Compound, System, Theory, Remark, Result
"amorphous SiC (atomic ratio Si:C = 64:36, 2.368 g/cc)", -, r²SCAN+rVV10, a learned potential made the glass; this method failed its lab check; its conductivities tend to be low, "thermal conductivity (Allen-Feldman, 600 K) 0.935 W m⁻¹ K⁻¹"
amorphous TiBiGeOx (Ti:Bi:Ge = 50:45:5), -, r²SCAN+rVV10, a learned potential made the glass, k_min(300 K) in the Cahill-Pohl model 0.75 W m⁻¹ K⁻¹; high-temperature k_min from the Cahill model 0.80 W m⁻¹ K⁻¹; v_L 4.01 km s⁻¹; transverse speed of sound 2.14 km s⁻¹
amorphous Sn67W19Ga14 oxide, -, r²SCAN with HSE06's shift, a learned potential made the glass, calculated E_Tauc 3.217 eV; refractive index at 633 nm 2.038
amorphous Ge33Te40Se27, -, r²SCAN+rVV10, a learned potential made the glass; its conductivities tend to be high, k_min(300 K) in the Cahill-Pohl model 0.26 W m⁻¹ K⁻¹; high-temperature k_min from the Cahill model 0.26 W m⁻¹ K⁻¹; v_L 2.27 km s⁻¹; transverse speed of sound 1.23 km s⁻¹
"amorphous Hf-Y-Al-La-O-N (cation ratio Hf:Y:Al:La = 59:27:9:5, N/(N+O) = 0.12)", -, r²SCAN with HSE06's shift, a learned potential made the glass, calculated E_Tauc 4.272 eV; refractive index at 633 nm 2.097
amorphous Si67Mg18B8Al7 oxide, -, r²SCAN, a learned potential made the glass, ε(0) 4.739
amorphous zirconium titanium hafnium oxide (Zr₀.₈₄Ti₀.₁₁Hf₀.₀₅O₂), -, r²SCAN+rVV10, a learned potential made the glass, mass density 5.549 g cm⁻³; elastic modulus (E) 139.664 GPa; average cation CN 6.480; avg. bond length 2.114 Å; energy of formation -3.628 eV atom⁻¹
amorphous Al72Si28 oxide, -, a learned potential, -, mass density 2.729 g cm⁻³; atomic density 81.046 atoms/nm³; average cation coordination 4.310
amorphous Ca36Al33Si31 oxide, -, r²SCAN+rVV10, a learned potential made the glass; this method failed its lab check; its conductivities tend to be low, "thermal conductivity (Allen-Feldman, 100 K) 0.469 W m⁻¹ K⁻¹; thermal conductivity (Allen-Feldman, 150 K) 0.651 W m⁻¹ K⁻¹; thermal conductivity (Allen-Feldman, 200 K) 0.771 W m⁻¹ K⁻¹; thermal conductivity (Allen-Feldman, 250 K) 0.852 W m⁻¹ K⁻¹; thermal conductivity (Allen-Feldman, 400 K) 0.985 W m⁻¹ K⁻¹; thermal conductivity (Allen-Feldman, 500 K) 1.03 W m⁻¹ K⁻¹"
amorphous ZnSnO (atomic ratio Zn:Sn:O = 20:20:60), substitutional C on the O site, HSE06, this method missed its lab check; a learned potential made the glass; only 2 of 6 sites gave a value, "std. dev. over sites, vertical level vs. VBM, +1 → +2 0.53 eV; std. dev. over sites, vertical level vs. VBM, -1 → -2 0.24 eV"
amorphous TaTeOx (Ta:Te = 31:69), -, r²SCAN+rVV10, a learned potential made the glass, ⟨Z*⟩ of O -2.38 e; ⟨Z*⟩ of Ta 6.55 e; ⟨Z*⟩ of Te 4.48 e
amorphous AlHfOx (Al:Hf = 62:38), -, r²SCAN with HSE06's shift, a learned potential made the glass, calculated E_Tauc 5.815 eV; refractive index at 633 nm 1.864